Computed values

| crystal | system | method | remark | atoms-in-molecules (AIM) charge of the reacting Cu atom at the transition state [e] | atoms-in-molecules (AIM) charge of the reacting Hf atom at the transition state [e] | atoms-in-molecules (AIM) charge of the reacting O atom at the transition state [e] |
|---|---|---|---|---|---|---|
| pristine Cu(111) | reaction Hf(OtBu)4 → Hf(OtBu)3* + OtBu* (Hf(OtBu)4 = tetrakis(tert-butoxo)hafnium) at a full inhibitor layer of acetylacetone (enol) (bound by Hacac → C5H7O2* + ½ H2; 2.7 per nm²), 1.48 nm² cell | r2SCAN+rVV10 | an unconfirmed saddle; the inhibitors move aside, over an unknown barrier | 0.40 | 2.67 | -1.15 |